Calculated properties

crystal	case	functional	remark	result
clean AlAs(110)	neutral Si atom on As's site, 1.36 nm² cell	HSE06-D3(BJ)//r2SCAN+rVV10	r2SCAN+rVV10 missed its lab check; includes a rearrangement of the surface	E(layer 2) − E(layer 6) -0.35 eV
Cl-covered Si(110)	neutral N atom on Si's site, A = 1.25 nm² per surface cell	HSE06-D3(BJ)//r2SCAN+rVV10	r2SCAN+rVV10 missed its lab check; includes a rearrangement of the surface; includes the strain of a crowded layer; its electronic state is in doubt	E(layer 2) − E(layer 6) -0.71 eV
InN (0001) surface, 2×2, In adatoms, otherwise adsorbate-free	neutral S atom on N's site, A = 1.30 nm² per surface cell	HSE06-D3(BJ)//r2SCAN+rVV10	r2SCAN+rVV10 missed its lab check; the polar slab has an unscreened field	E(layer 2) − E(layer 6) -1.21 eV; segregation energy from layer 6 to layer 4, negative if favorable -0.34 eV